Simulation summary

| Formula | Symmetry | Functional | Result |
|---|---|---|---|
| NaTlRuBr6 | C2, monoclinic | r2SCAN+rVV10 | electron density-of-states effective mass 9.5 m_0; CB effective density of states at 300 K 7.3e+20 cm^-3; CB1–CB2 separation within the CBM spin channel 0.00 eV; hole effective mass 4.4 m_0; m*_DOS,h 4.1 m_0; N_v at 300 K 2e+20 cm^-3 |
| Ce4NbO10 | R-3m, rhombohedral | r2SCAN+U | calculated band gap 0.0 eV |
| Tl3LaY2Se6 | C2/m, monoclinic | r2SCAN + spin-orbit coupling | r2SCAN-calculated gap including spin-orbit effects 1.58 eV |
| Sr2Mg5Al5 | Pmmm, orthorhombic | r2SCAN meta-GGA | imaginary part of the dielectric constant due to interband transitions at 0.5 eV 64; imaginary part of the dielectric constant due to interband transitions at 0.75 eV 48; imaginary part of the dielectric constant due to interband transitions at 1 eV 34; imaginary part of the dielectric constant due to interband transitions at 1.25 eV 27; imaginary part of the dielectric constant due to interband transitions at 1.5 eV 27; imaginary part of the dielectric constant due to interband transitions at 2 eV 24 |
| K2CeScS4 | P2/m, monoclinic | r2SCAN+rVV10 | energy above the ground-state hull 35 meV/atom; cohesive energy 4.90 eV atom⁻¹; mass per unit volume 3.20 g/cc |
| BiInS | Pnma | r2SCAN+rVV10 | ratio of bulk modulus to shear modulus 1.76; speed of sound (longitudinal) 2.84 km/s; shear sound velocity 1.62 km/s; mean sound velocity v_m 1.80 km/s; θ_D 175 K; glass limit of κ_lat 0.36 W/(m·K) |
| ScPTe | Pmmn, orthorhombic | r2SCAN+rVV10 | N_3d(E_F) of Sc in states/(eV·Sc atom) 0.32; N_3p(E_F) of P in states/(eV·P atom) 0.19; N_5s(E_F) of Te in states/(eV·Te atom) 0.005; N_5p(E_F) of Te in states/(eV·Te atom) 0.43 |
| Ca3LaS4 | Cmmm, orthorhombic | r2SCAN meta-GGA | DOS at E_F 0.25 per eV per atom |